First-principles data

G0W0 from r2SCAN (with r2SCAN's spin-orbit coupling added) gives Ga₂Ca₃Si₃O₁₂ garnet a theoretical least direct gap by G0W0 with spin-orbit coupling of 7.63 eV and a theoretical excess of the least direct gap over the band gap by G0W0 with spin-orbit coupling of 0.00 eV.
GGA-PBEsol gives the (112) surface of OsYSi₃ in I4mm, tetragonal a surface energy of 1.63 J/m2.
Experiment gives Mg3N2 (anti-bixbyite, Ia-3) a band gap of 2.8 eV. r²SCAN gives anti-La2O3-type Mg₃N₂ a theoretical band gap of 2.34 eV.
r2SCAN+U predicts that TiHf₄O₅ in P31m, trigonal has a density of 11.54 g/cm³ and an energy above competing phases of 128 meV/atom.
HSE predicts that Al₄ZnP₄S in R3m, rhombohedral has a theoretical band gap of 1.41 eV.
r²SCAN gives Al₃ZnGeN₅ in Cm, monoclinic a net magnetic moment of 0.00 μB/atom.
GGA-PBEsol predicts that LaAg4Cd8 in I4/mcm has a net magnetic moment of 0.00 μB/atom.
Boltzmann equation in r2SCAN+U predicts that VTi₂O₄ in Fdd2, orthorhombic has a share of the lattice thermal conductivity that is tunnelling between modes at 300 K by the Boltzmann equation in r2SCAN+U of 4.47 % and a mean width of the phonons, as a share of their frequency, in r2SCAN+U at 300 K of 1.3 %.